Simulation summary

At the r²SCAN level, Co4WTi in P-6m2, hexagonal shows an a-axis length of 4.721 angstrom and a cell length c of 7.674 angstrom. According to r²SCAN, In2IrCa in Cmcm, orthorhombic has an a-axis length of 4.254 angstrom, a b-axis lattice constant of 10.52 angstrom, a cell length c of 8.033 angstrom, a D_calc of 8.534 g/cc, a mean nearest-neighbour (NN) spacing of 2.820 angstrom and a closest atom–atom distance of 2.765 angstrom. According to HSE, Ge4Si in I41/amd has an a-axis length of 3.985 angstrom, a cell length c of 28.09 angstrom, a D_calc of 4.744 g/cc, a mean nearest-neighbour (NN) spacing of 2.430 angstrom and a d_min (non-H atoms only) of 2.416 angstrom. According to r²SCAN, InPdSr in Pnma, orthorhombic has an a-axis length of 7.614 angstrom, a b-axis lattice constant of 4.593 angstrom and a cell length c of 8.545 angstrom. According to r²SCAN, Ti(Sc) (8-fold site) in Sc5Si3 in P63/mcm, hexagonal (1 in 30) has an a-axis length of 7.872 angstrom, a cell length c of 5.805 angstrom, a mean distance between the dopant and its 8 nearest neighbours of 2.778 angstrom and a relative change in mean atomic volume of -0.867 %. According to HSE, S substituting for O in Ni3Sb4O6F6 in I-43m (1 in 12) (remark: not the ground state) has an a-axis length of 8.223 angstrom, a mean distance between the dopant and its 3 nearest neighbours of 2.331 angstrom and a relative change in mean atomic volume of 3.494 %. According to r²SCAN, Zr2Ir3Ni3 in Pmmm has an a-axis length of 3.865 angstrom, a b-axis lattice constant of 3.885 angstrom and a cell length c of 7.615 angstrom. At the r²SCAN level, NiRhP in P-62m, hexagonal shows an a-axis length of 5.922 angstrom, a cell length c of 3.506 angstrom, a D_calc of 9.010 g/cc, a mean nearest-neighbour (NN) spacing of 2.264 angstrom and a closest atom–atom distance of 2.228 angstrom. According to r2SCAN+rVV10, Mg(Ta) (site 1 of 2) in 6R-TaS2 (1 in 8) has an a-axis length of 3.388 angstrom, a cell length c of 35.88 angstrom, a mean distance between the dopant and its 6 nearest neighbours of 2.488 angstrom and a relative change in mean atomic volume of 2.402 %. At the r²SCAN level, Sn substituting for Mg in Mg3Y3PtPd2 in P31m (1 in 9) shows an a-axis length of 7.406 angstrom, a cell length c of 4.086 angstrom, a mean distance between the dopant and its 12 nearest neighbours of 3.113 angstrom and a relative change in mean atomic volume of 0.099 %. According to r²SCAN, Al2YLa in Fm-3m, cubic has an a-axis length of 7.412 angstrom. According to GGA-PBEsol, In2Ag2Ca in Fmmm, orthorhombic has an a-axis length of 6.084 angstrom, a b-axis lattice constant of 6.103 angstrom and a cell length c of 25.03 angstrom.